When a surface W atom (bonded to 10 W, and to C and Al of the adsorbate; 0.1 Å above the adsorbate-free surface's top heavy atom) beside the adsorbed product of the step AlMe* → Al* + Me* (earlier: AlMe3 monomer dissociates at its bond to Me, then the fragment gives Me to the face) on bare W(110) (coverage 0.88 per nm²) is calculated with r²SCAN ΔSCF on r²SCAN+rVV10 geometries (remark: its lab check passed, but had no case like this; the product may have lower forms), the BE(W 4f7/2) relative to the Fermi edge with single-line experimental calibration is 31.38 eV, the binding energy offset of the tungsten 4f7/2 photoemission peak from the substrate's own peak is -0.01 eV, the W 4f7/2 initial-state shift vs. the substrate line is 0.16 eV and the W 4f7/2 XPS shift due to final-state effects, measured from the substrate's own peak is -0.17 eV.